PBEsol gives MgCN2 (space group P63/mmc) (+6.75% shear strain between [1-100] and [0001]) a lowest q = 0 optical phonon frequency ν_opt (minus sign if imaginary) of 46.97 cm-1, a direction-averaged optical dielectric constant of 3.447 and an isotropically averaged refractive index n(λ → ∞) of 1.857.